Relaxed structures from a DFT study of a Ga vacancy near the interface of SiO2 on the polar faces of Al0.25Ga0.75N

They can include metastable forms and reference structures, such as a clean host or a free molecule. Learned potentials proposed many of the starting structures, and made any amorphous part.

A periodic cell (Al20Ga58H6N75O73Si33, charge +1), relaxed in HSE06:
265
Lattice="11.4786 0 0 -0.4415 11.4701 0 0.8757 -0.6175 24.9292" pbc="T T T"
N 8.639 7.133 0.486
N 5.623 7.76 0.503
N 9.442 4.096 0.657
N 6.276 4.874 0.696
N 0.199 6.453 0.683
N 4.579 11.257 0.735
N 7.271 1.867 0.826
N 1.076 3.398 0.839
N 3.307 5.722 0.806
N 7.81 10.272 0.843
N 1.95 0.499 0.947
N 10.446 1.072 0.927
N 10.771 9.539 0.876
N 4.177 2.665 0.989
Ga 8.084 5.382 1.242
Ga 11.159 4.673 1.331
Ga 10.329 7.692 1.308
Ga 7.176 8.463 1.3
Al 0.959 10.231 1.315
Ga 6.873 0.05 1.365
Ga 9.063 2.341 1.396
Al 5.091 6.222 1.372
Al 0.613 1.686 1.502
Ga 5.965 3.158 1.476
Ga 2.845 3.934 1.455
Ga 1.858 6.731 1.525
Al 9.486 10.82 1.471
Ga 3.703 0.917 1.617
N 8.071 5.434 3.22
N 1.129 9.984 3.178
N 6.794 0.087 3.297
N 9.004 2.386 3.332
N 11.2 4.689 3.275
N 5.047 6.214 3.277
N 10.306 7.706 3.253
N 7.184 8.467 3.252
N 9.462 10.782 3.329
N 0.648 1.65 3.351
N 5.946 3.206 3.392
N 2.839 4.008 3.379
N 1.976 7.002 3.363
N 3.738 0.887 3.482
N 4.138 9.227 3.466
Ga 9.415 4.19 3.931
Al 6.355 4.976 3.93
Ga 8.519 7.215 3.911
Al 5.428 8.01 3.902
Al 2.448 8.788 3.936
Ga 10.8 9.49 3.898
Ga 7.665 10.254 3.937
Ga 1.953 0.331 3.97
Ga 10.34 1.112 3.96
Ga 7.233 1.863 3.98
Ga 4.172 2.696 4.032
Ga 1.06 3.443 3.985
Al 3.331 5.746 3.97
Ga 0.148 6.462 3.971
Ga 4.605 10.97 3.985
N 6.357 4.96 5.822
N 5.464 7.994 5.828
N 10.792 9.507 5.83
N 1.944 0.331 5.883
N 10.338 1.107 5.882
N 7.217 1.836 5.91
N 4.142 2.669 5.945
N 1.018 3.443 5.902
N 9.467 4.204 5.872
N 3.263 5.754 5.85
N 0.198 6.435 5.901
N 8.55 7.236 5.857
N 2.386 8.731 5.866
N 7.641 10.302 5.887
N 4.631 11.028 5.952
Al 4.167 9.244 6.433
Al 6.791 0.086 6.52
Ga 3.726 0.841 6.516
Ga 0.628 1.622 6.516
Ga 9.001 2.392 6.481
Ga 5.934 3.187 6.529
Ga 2.799 3.965 6.507
Al 11.198 4.68 6.496
Ga 8.105 5.456 6.536
Ga 5.053 6.239 6.542
Al 1.948 6.978 6.466
Ga 10.316 7.741 6.497
Ga 7.199 8.496 6.529
Ga 1.065 10.02 6.512
Ga 9.445 10.775 6.474
N 6.79 0.106 8.409
N 0.663 1.577 8.447
N 8.998 2.38 8.393
N 2.823 3.915 8.428
N 11.197 4.656 8.368
N 1.947 6.946 8.358
N 10.296 7.766 8.432
N 4.2 9.222 8.367
N 9.46 10.761 8.404
N 3.686 0.883 8.464
N 5.891 3.224 8.472
N 8.056 5.436 8.485
N 5.084 6.233 8.524
N 7.163 8.476 8.487
N 1.078 10.089 8.458
Ga 2.407 8.755 8.922
Ga 10.324 1.095 9.002
Al 4.135 2.673 8.965
Ga 0.133 6.454 8.969
Ga 7.681 10.276 9.029
Ga 4.581 11.029 9.029
Al 1.971 0.365 9.077
Ga 7.231 1.903 9.052
Ga 1.047 3.385 9.078
Ga 9.431 4.157 9.05
Ga 3.3 5.678 9.064
Ga 8.533 7.232 9.132
Ga 10.793 9.531 9.113
Al 6.342 4.947 9.169
Al 5.442 8.004 9.161
N 4.101 2.723 10.798
N 2.377 8.679 10.847
N 10.312 1.11 10.9
N 0.169 6.479 10.889
N 7.714 10.287 10.941
N 2.002 0.38 11.021
N 7.272 1.91 10.993
N 1.004 3.302 11.017
N 9.446 4.099 10.956
N 3.22 5.719 11.038
N 4.545 11.016 11.02
N 6.327 4.93 11.126
N 8.552 7.233 11.067
N 5.361 8.073 11.149
N 10.842 9.571 11.104
Al 1.892 6.95 11.18
Ga 6.806 0.106 11.528
Ga 3.813 0.99 11.494
Al 0.56 1.529 11.585
Al 9.036 2.362 11.577
Ga 5.837 3.078 11.594
Ga 11.21 4.668 11.556
Al 3.958 9.323 11.646
Ga 1.197 10.036 11.587
Ga 9.449 10.825 11.571
Ga 2.765 3.888 11.672
Ga 8.173 5.402 11.691
Ga 7.233 8.534 11.694
Ga 4.984 6.22 11.823
Ga 10.347 7.73 11.766
O 5.1 1.999 13.043
O 2.669 9.693 13.089
O 11.716 0.927 13.194
H 2.822 3.791 13.195
O 6.934 -0.081 13.297
O 9.326 2.128 13.266
O 11.377 5.149 13.289
H 10.551 7.841 13.285
O 8.689 5.247 13.409
O 7.537 8.908 13.46
O 4.962 6.109 13.654
O 9.079 11.036 13.749
Si 10.303 1.072 13.973
Si 7.496 10.398 14.04
Si 10.075 5.237 14.218
Si 5.209 2.286 14.648
Si 2.968 9.293 14.679
O 6.369 3.433 14.812
O 3.257 7.72 14.755
O 4.335 10.099 14.892
Si 4.135 6.373 15.008
O 3.725 2.704 15.134
O 10.07 6.549 15.206
O 10.161 4.002 15.252
O 3.003 5.227 15.257
O 10.639 1.455 15.505
O 5.633 1.037 15.562
O 6.889 10.45 15.552
O 1.16 3.236 15.704
O 1.783 9.617 15.733
Si 2.695 3.74 15.816
Si 5.354 10.932 15.821
O 7.737 5.563 15.938
Si 11.075 2.948 16.025
Si 7.117 4.051 16.115
Si 8.915 6.652 16.311
O 5.048 6.549 16.38
O 8.546 8.236 16.527
O 10.788 9.668 16.568
O 8.14 2.986 16.772
Si 0.846 9.442 17.051
O 5.939 4.242 17.215
Si 9.369 9.39 17.319
O 4.845 10.597 17.313
O 3.016 3.759 17.381
O 10.636 3.044 17.594
O 8.509 10.735 17.626
Si 5.589 5.74 17.711
O 9.447 6.189 17.772
O 0.996 7.983 17.788
Si 9.085 2.948 18.098
O 1.264 10.595 18.131
O 6.911 6.252 18.559
Si 3.089 4.628 18.713
Si 5.293 -0.325 18.822
O 1.786 5.584 18.821
O 4.374 5.616 18.766
O 9.808 8.912 18.811
Si 8.391 0.055 18.945
O 8.914 1.569 18.905
O 4.368 0.997 18.988
Si 8.432 5.759 18.955
O 6.808 0.083 19.118
O 8.598 4.149 19.089
Si 1.343 7.104 19.117
Si 1.501 -0.324 19.647
O 3.233 3.478 19.83
O 2.607 7.846 19.817
O 4.362 9.896 19.764
O 1.966 1.202 19.867
Si 3.439 1.887 19.993
Si 9.839 9.84 20.14
O 11.013 10.943 20.102
O 11.591 6.955 20.174
O 8.488 10.706 20.249
O 8.943 6.453 20.327
Si 3.132 9.185 20.519
O 1.937 10.243 20.664
Si 10.234 7.145 21.012
O 10.007 8.728 21.287
O 4.171 1.824 21.422
O 5.971 -0.032 22.009
O 3.491 8.787 22.074
Si 5.207 1.284 22.508
O 10.303 6.496 22.547
O 6.097 8.173 22.769
O 1.352 7.349 23.011
Ga 6.071 9.992 22.962
O 6.071 2.507 23.185
O 8.878 3.764 23.265
O 11.555 4.215 23.297
O 2.814 4.854 23.326
O 7.754 6.002 23.287
Si 2.673 8.177 23.316
O 1.704 0.276 23.384
O 10.503 1.785 23.365
O 5.445 5.617 23.396
O 7.674 10.672 23.511
Ga 1.139 5.613 23.6
O 8.67 8.223 23.573
O 10.326 10.216 23.645
O 4.194 0.698 23.694
Ga 7.138 3.949 23.689
Si 9.185 6.708 23.69
Si 6.442 6.96 23.733
Si 10.322 3.314 23.768
Ga 11.458 0.393 23.881
Si 8.854 9.753 24.014
Si 2.983 -0.252 24.146
Si 3.977 5.602 24.072
O 3.582 7.214 24.31
O 2.382 9.488 24.307
N 4.991 10.211 24.614
H 8.13 1.225 24.734
H 1.995 2.78 24.747
H 11.564 8.996 24.787
H 5.067 1.995 24.903

A periodic cell (Al20Ga58H6N75O73Si33, charge +1, net moment 2 μB), relaxed in HSE06:
265
Lattice="11.4786 0 0 -0.4415 11.4701 0 0.8757 -0.6175 24.9292" pbc="T T T"
N 8.632 7.146 0.488
N 5.626 7.74 0.49
N 9.422 4.107 0.649
N 6.264 4.869 0.694
N 0.192 6.468 0.681
N 7.252 1.861 0.837
N 1.055 3.413 0.835
N 3.295 5.728 0.802
N 7.77 10.297 0.837
N 4.603 11.181 0.827
N 1.905 0.518 0.939
N 10.425 1.091 0.92
N 10.768 9.556 0.864
N 4.161 2.702 0.956
Ga 8.068 5.395 1.238
Ga 11.14 4.689 1.325
Ga 10.321 7.707 1.307
Ga 7.154 8.477 1.295
Al 0.951 10.244 1.329
Ga 6.849 0.062 1.432
Ga 9.041 2.355 1.396
Al 5.082 6.221 1.37
Ga 3.719 0.929 1.506
Al 0.587 1.707 1.507
Ga 5.952 3.158 1.479
Ga 2.826 3.945 1.453
Ga 1.851 6.737 1.525
Al 9.465 10.832 1.454
N 8.06 5.44 3.217
N 7.176 8.474 3.249
N 1.124 9.987 3.178
N 6.8 0.095 3.342
N 8.996 2.394 3.332
N 11.188 4.698 3.27
N 5.039 6.214 3.275
N 10.299 7.715 3.251
N 9.454 10.787 3.316
N 3.741 0.887 3.398
N 0.637 1.658 3.351
N 5.938 3.208 3.391
N 2.828 4.01 3.374
N 1.967 7.002 3.362
N 4.129 9.217 3.493
Ga 1.964 0.344 3.942
Ga 9.407 4.198 3.93
Al 6.346 4.978 3.929
Ga 8.511 7.22 3.907
Al 5.424 8.008 3.907
Al 2.439 8.786 3.94
Ga 10.792 9.5 3.895
Ga 7.665 10.253 3.948
Ga 10.331 1.116 3.958
Ga 7.229 1.875 3.994
Ga 4.162 2.684 4.008
Ga 1.049 3.452 3.982
Al 3.324 5.747 3.969
Ga 0.139 6.468 3.969
Ga 4.59 10.972 3.963
N 6.351 4.962 5.822
N 3.257 5.756 5.849
N 5.463 7.992 5.832
N 10.785 9.513 5.826
N 1.945 0.337 5.86
N 10.332 1.11 5.879
N 7.212 1.843 5.919
N 4.134 2.666 5.926
N 1.011 3.448 5.899
N 9.461 4.208 5.87
N 0.191 6.438 5.899
N 8.544 7.238 5.854
N 2.374 8.731 5.869
N 7.638 10.301 5.894
N 4.621 11.034 5.94
Al 4.161 9.247 6.419
Al 6.782 0.088 6.514
Ga 3.721 0.843 6.512
Ga 0.626 1.623 6.504
Ga 8.997 2.396 6.483
Ga 5.923 3.189 6.525
Ga 2.795 3.964 6.499
Al 11.191 4.684 6.495
Ga 8.099 5.459 6.535
Ga 5.047 6.24 6.543
Al 1.941 6.978 6.466
Ga 10.31 7.745 6.493
Ga 7.195 8.496 6.534
Ga 1.06 10.027 6.502
Ga 9.44 10.779 6.476
N 6.784 0.107 8.405
N 0.659 1.578 8.438
N 8.993 2.383 8.395
N 2.82 3.915 8.422
N 11.192 4.658 8.367
N 1.942 6.946 8.358
N 10.29 7.768 8.429
N 4.196 9.224 8.359
N 9.455 10.764 8.405
N 3.681 0.886 8.46
N 5.883 3.226 8.47
N 8.051 5.438 8.484
N 5.079 6.234 8.524
N 7.158 8.477 8.49
N 1.072 10.093 8.45
Ga 2.403 8.758 8.913
Ga 10.321 1.098 8.999
Ga 7.225 1.905 9.049
Al 4.13 2.674 8.966
Ga 0.127 6.456 8.966
Ga 7.675 10.279 9.028
Ga 4.576 11.029 9.024
Al 1.964 0.367 9.07
Ga 1.043 3.386 9.072
Ga 9.426 4.16 9.05
Ga 3.296 5.678 9.062
Ga 8.528 7.233 9.133
Ga 10.788 9.534 9.108
Al 6.338 4.948 9.169
Al 5.436 8.005 9.16
N 4.096 2.724 10.799
N 2.372 8.682 10.84
N 10.309 1.112 10.898
N 0.165 6.482 10.886
N 7.709 10.289 10.941
N 1.996 0.38 11.015
N 7.269 1.911 10.99
N 1.001 3.303 11.012
N 9.443 4.101 10.957
N 3.216 5.719 11.039
N 4.541 11.016 11.017
N 6.326 4.931 11.127
N 8.548 7.235 11.068
N 10.837 9.572 11.099
Al 1.888 6.952 11.174
N 5.356 8.073 11.15
Ga 6.802 0.108 11.529
Ga 3.806 0.988 11.481
Al 0.556 1.53 11.581
Al 9.033 2.363 11.576
Ga 5.835 3.08 11.596
Ga 11.208 4.669 11.552
Al 3.953 9.323 11.645
Ga 1.191 10.035 11.575
Ga 9.445 10.827 11.567
Ga 2.76 3.889 11.676
Ga 8.171 5.403 11.694
Ga 7.228 8.537 11.695
Ga 4.981 6.219 11.825
Ga 10.343 7.732 11.765
O 5.11 2.011 13.046
O 2.681 9.681 13.088
O 11.714 0.926 13.19
H 2.813 3.793 13.199
O 6.932 -0.081 13.298
O 9.325 2.129 13.265
O 11.387 5.151 13.285
H 10.55 7.847 13.283
O 8.7 5.255 13.409
O 7.533 8.91 13.462
O 4.965 6.094 13.658
O 9.077 11.038 13.751
Si 10.303 1.073 13.973
Si 7.494 10.4 14.043
Si 10.088 5.239 14.217
Si 5.223 2.298 14.649
Si 2.982 9.29 14.679
O 6.385 3.442 14.814
O 3.284 7.721 14.764
O 4.335 10.114 14.899
Si 4.151 6.369 15.018
O 3.741 2.714 15.144
O 10.175 4.001 15.248
O 10.086 6.547 15.21
O 3.017 5.23 15.289
O 10.648 1.456 15.503
O 5.65 1.05 15.563
O 6.889 10.454 15.557
O 1.174 3.236 15.71
O 1.792 9.602 15.73
Si 2.709 3.74 15.837
Si 5.357 10.945 15.826
O 7.753 5.561 15.943
Si 11.088 2.948 16.023
Si 7.133 4.05 16.119
Si 8.931 6.65 16.315
O 5.071 6.547 16.386
O 8.557 8.233 16.529
O 10.805 9.65 16.569
O 8.157 2.984 16.774
Si 0.862 9.423 17.052
O 5.956 4.238 17.221
Si 9.385 9.383 17.32
O 4.839 10.626 17.319
O 3.02 3.74 17.407
O 10.652 3.047 17.593
O 8.534 10.734 17.621
Si 5.608 5.735 17.717
O 9.464 6.189 17.777
O 1.013 7.965 17.793
Si 9.103 2.949 18.098
O 1.282 10.58 18.127
O 6.928 6.249 18.566
Si 3.112 4.614 18.735
Si 5.315 -0.325 18.837
O 4.393 5.608 18.771
O 9.821 8.905 18.813
Si 8.416 0.053 18.94
O 8.935 1.568 18.904
O 1.809 5.571 18.852
Si 8.45 5.757 18.96
O 6.834 0.074 19.111
O 4.404 0.999 19.059
O 8.617 4.147 19.092
Si 1.359 7.093 19.128
Si 1.517 -0.325 19.636
O 1.965 1.208 19.841
O 2.616 7.847 19.826
O 4.389 9.878 19.758
O 3.279 3.472 19.864
Si 3.438 1.876 20.035
Si 9.855 9.837 20.139
O 11.032 10.935 20.097
O 11.606 6.95 20.186
O 8.508 10.707 20.246
O 8.96 6.451 20.333
Si 3.151 9.188 20.515
O 1.967 10.261 20.657
Si 10.247 7.148 21.019
O 10.024 8.731 21.291
O 4.075 1.768 21.514
O 5.959 -0.05 21.971
O 3.512 8.8 22.072
Si 5.181 1.228 22.536
O 10.312 6.513 22.56
O 6.106 8.15 22.727
Ga 6.056 9.973 22.914
O 1.363 7.388 23.032
O 6.027 2.468 23.207
O 1.671 0.297 23.347
O 10.501 1.811 23.336
O 8.843 3.746 23.253
O 11.527 4.248 23.301
O 2.799 4.864 23.32
O 7.761 6.008 23.279
Si 2.706 8.187 23.319
O 5.452 5.59 23.393
O 7.658 10.674 23.445
Ga 1.128 5.639 23.6
O 8.666 8.237 23.577
O 4.252 0.519 23.742
Ga 7.108 3.934 23.692
Si 9.181 6.724 23.694
Si 6.442 6.954 23.72
O 10.303 10.235 23.662
Si 10.299 3.333 23.759
Ga 11.425 0.416 23.88
Si 8.823 9.773 24.007
Si 2.91 -0.245 24.141
Si 3.975 5.595 24.065
O 3.605 7.209 24.292
O 2.461 9.508 24.324
H 8.098 1.195 24.745
H 1.971 2.8 24.743
N 5.259 9.856 24.739
H 11.562 9.003 24.774
H 5.1 2.087 24.869

A periodic cell (Al20Ga58H6N75O73Si33, net moment 1 μB), relaxed in HSE06:
265
Lattice="11.4786 0 0 -0.4415 11.4701 0 0.8757 -0.6175 24.9292" pbc="T T T"
N 8.626 7.149 0.497
N 5.625 7.775 0.485
N 9.434 4.108 0.669
N 6.244 4.881 0.726
N 0.215 6.434 0.695
N 3.265 5.856 0.848
N 7.815 10.302 0.844
N 4.629 11.18 0.785
N 1.929 0.27 0.934
N 10.423 1.077 0.946
N 7.244 1.873 0.852
N 1.081 3.34 0.865
N 10.804 9.541 0.902
N 4.116 2.702 0.987
Ga 8.071 5.387 1.245
Ga 11.2 4.695 1.337
Ga 10.366 7.679 1.293
Ga 7.191 8.459 1.291
Ga 9.069 2.368 1.413
Al 5.046 6.257 1.388
Ga 6.976 0.091 1.48
Al 0.637 1.588 1.493
Ga 5.92 3.169 1.497
Ga 2.792 4.07 1.463
Ga 1.891 7.357 1.472
Al 1.142 9.85 1.469
Al 9.539 10.803 1.479
Ga 3.587 0.964 1.569
N 8.058 5.434 3.23
N 8.994 2.386 3.35
N 11.189 4.678 3.289
N 5.038 6.225 3.298
N 10.303 7.704 3.264
N 7.176 8.472 3.252
N 9.449 10.776 3.344
N 6.795 0.091 3.359
N 3.727 0.881 3.436
N 0.652 1.633 3.351
N 5.931 3.205 3.409
N 2.831 4.008 3.394
N 1.969 6.99 3.449
N 1.096 9.999 3.372
N 4.124 9.23 3.531
Ga 9.416 4.199 3.932
Al 6.339 4.986 3.933
Ga 8.527 7.213 3.904
Al 5.421 8.009 3.919
Ga 10.788 9.483 3.94
Ga 1.937 0.316 4.001
Ga 10.341 1.107 3.959
Ga 7.229 1.885 4.009
Ga 4.148 2.695 4.02
Ga 1.05 3.437 3.972
Al 3.288 5.764 3.965
Ga 0.183 6.459 3.952
Al 2.423 8.758 3.995
Ga 7.672 10.239 3.964
Ga 4.579 10.976 3.999
N 6.351 4.957 5.832
N 5.465 7.992 5.849
N 1.945 0.347 5.921
N 10.332 1.106 5.891
N 7.211 1.841 5.934
N 4.135 2.662 5.945
N 1.01 3.44 5.905
N 9.457 4.202 5.882
N 3.266 5.744 5.873
N 0.183 6.43 5.92
N 8.539 7.233 5.864
N 2.388 8.731 5.937
N 10.767 9.503 5.877
N 7.633 10.298 5.912
N 4.622 11.039 5.97
Al 4.165 9.245 6.436
Al 6.783 0.088 6.527
Ga 3.719 0.848 6.535
Ga 0.621 1.63 6.521
Ga 9 2.395 6.486
Ga 5.92 3.19 6.531
Ga 2.792 3.962 6.502
Al 11.191 4.682 6.493
Ga 8.098 5.454 6.536
Ga 5.042 6.234 6.543
Al 1.938 6.966 6.463
Ga 10.308 7.727 6.501
Ga 7.196 8.488 6.541
Ga 1.054 10.022 6.513
Ga 9.436 10.777 6.491
N 6.784 0.106 8.419
N 8.99 2.381 8.403
N 2.815 3.908 8.433
N 11.188 4.649 8.376
N 1.939 6.934 8.375
N 10.283 7.759 8.445
N 4.203 9.222 8.379
N 9.448 10.766 8.424
N 3.68 0.883 8.489
N 0.65 1.58 8.459
N 5.88 3.224 8.482
N 8.049 5.433 8.493
N 5.081 6.231 8.536
N 7.158 8.473 8.503
N 1.065 10.088 8.47
Ga 2.402 8.753 8.899
Ga 10.315 1.098 9.009
Al 4.127 2.675 8.972
Ga 0.122 6.448 8.964
Ga 7.671 10.275 9.033
Ga 4.578 11.024 9.028
Al 1.953 0.362 9.067
Ga 7.224 1.905 9.052
Ga 1.041 3.386 9.08
Ga 9.424 4.157 9.055
Ga 3.298 5.67 9.06
Ga 8.527 7.226 9.139
Ga 10.781 9.525 9.105
Al 6.337 4.948 9.174
Al 5.438 7.999 9.166
N 4.092 2.721 10.81
N 2.371 8.679 10.832
N 10.305 1.112 10.911
N 0.161 6.477 10.89
N 7.702 10.287 10.949
N 1.981 0.372 11.017
N 7.268 1.911 10.994
N 1 3.303 11.025
N 9.441 4.1 10.967
N 3.218 5.715 11.046
N 4.538 11.011 11.026
N 6.323 4.933 11.137
Al 1.888 6.948 11.145
N 8.545 7.23 11.077
N 10.828 9.565 11.103
N 5.356 8.069 11.161
Ga 3.786 0.975 11.44
Ga 6.795 0.111 11.529
Al 0.553 1.532 11.586
Al 9.028 2.363 11.583
Ga 5.836 3.082 11.597
Ga 11.206 4.67 11.559
Al 3.948 9.314 11.643
Ga 1.183 10.022 11.553
Ga 9.442 10.823 11.558
Ga 2.758 3.89 11.685
Ga 8.169 5.401 11.701
Ga 7.227 8.532 11.696
Ga 4.976 6.219 11.834
Ga 10.341 7.726 11.766
O 5.144 2.051 13.057
O 2.685 9.649 13.083
O 11.717 0.951 13.204
H 2.811 3.803 13.209
O 6.933 -0.087 13.297
O 9.316 2.136 13.277
O 11.378 5.155 13.294
H 10.548 7.842 13.284
O 8.691 5.259 13.422
O 7.551 8.907 13.461
O 4.95 6.118 13.674
O 9.083 11.046 13.758
Si 10.302 1.084 13.978
Si 7.506 10.4 14.033
Si 10.081 5.25 14.225
Si 5.241 2.336 14.649
Si 2.98 9.307 14.679
O 6.386 3.492 14.836
O 3.307 7.75 14.838
O 4.313 10.172 14.882
Si 4.154 6.38 15.046
O 3.752 2.725 15.148
O 10.076 6.562 15.216
O 10.178 4.019 15.264
O 3.015 5.242 15.311
O 5.697 1.089 15.549
O 10.645 1.471 15.51
O 6.894 10.451 15.543
O 1.18 3.243 15.717
O 1.759 9.626 15.696
Si 2.716 3.744 15.845
Si 5.372 10.98 15.787
Si 11.092 2.96 16.028
O 7.748 5.579 15.965
Si 7.138 4.067 16.146
Si 8.925 6.669 16.323
O 5.075 6.532 16.417
O 8.538 8.249 16.529
O 10.759 9.707 16.523
O 8.168 2.996 16.786
Si 0.809 9.417 16.999
O 5.972 4.234 17.264
Si 9.36 9.415 17.302
O 4.866 10.676 17.281
O 3.038 3.723 17.414
O 10.664 3.06 17.601
O 8.502 10.759 17.616
O 0.884 7.916 17.661
Si 5.6 5.727 17.754
O 9.456 6.211 17.786
Si 9.117 2.964 18.109
O 1.253 10.527 18.116
O 6.919 6.253 18.598
Si 3.088 4.605 18.741
Si 5.319 -0.268 18.79
O 1.777 5.56 18.791
O 4.378 5.59 18.799
O 9.817 8.94 18.787
Si 8.411 0.077 18.943
O 8.959 1.582 18.917
O 4.407 1.052 19.009
Si 8.451 5.771 18.975
Si 1.304 7.09 19.009
O 6.83 0.129 19.117
O 8.627 4.161 19.099
O 2.594 7.909 19.535
Si 1.517 -0.355 19.624
O 4.393 9.917 19.664
O 1.977 1.175 19.819
O 3.232 3.468 19.881
Si 3.434 1.872 20.031
O 11.603 6.981 20.128
Si 9.855 9.847 20.13
O 11.029 10.947 20.094
O 8.495 10.707 20.241
O 8.971 6.466 20.337
Si 3.159 9.157 20.357
O 1.979 10.222 20.626
Si 10.27 7.153 21.02
O 10.03 8.739 21.271
O 4.098 1.719 21.492
O 3.599 8.586 21.797
O 5.937 -0.112 21.973
Si 5.168 1.183 22.56
O 10.326 6.529 22.55
O 6.152 8.11 22.701
Ga 6.198 9.9 22.718
O 1.438 7.244 22.907
Si 2.766 8.102 23.093
O 6.035 2.405 23.218
O 8.799 3.74 23.302
O 11.492 4.245 23.28
O 7.795 6.038 23.273
O 1.693 0.428 23.446
O 10.445 1.805 23.37
O 2.844 4.743 23.386
O 5.533 5.464 23.431
O 7.662 10.648 23.459
O 8.718 8.26 23.577
O 10.321 10.278 23.619
Ga 7.05 3.936 23.721
Ga 1.18 5.567 23.667
Si 9.209 6.737 23.7
Si 6.45 6.911 23.726
O 4.252 0.485 23.76
Si 10.275 3.339 23.782
Ga 11.435 0.451 23.913
O 2.471 9.503 23.892
O 3.793 7.182 23.968
Si 8.873 9.784 24.019
Si 2.904 -0.344 24.108
Si 4.004 5.555 24.079
N 5.248 9.978 24.745
H 8.105 1.221 24.76
H 2.008 2.733 24.772
H 11.688 8.997 24.812
H 5.034 2.067 24.9
